First-principles data

rev-vdW-DF2//PBE0-D3(BJ) gives the gas-phase reaction CH3CH(CH3)OH → CH3C(CH3)OH + H (remark: not checked against measurements) a ΔHr(T = 298 K) of 378.4 kJ mol⁻¹.

PBE0-D3(BJ) predicts that the gas-phase reaction AsH2(NEtMe) → AsH3 + MeN=CHMe (remark: not checked against measurements) has a 298 K reaction enthalpy of 46.9 kJ mol⁻¹ and an entropy change of the reaction at 298 K and 1 bar of 156 J/(mol K).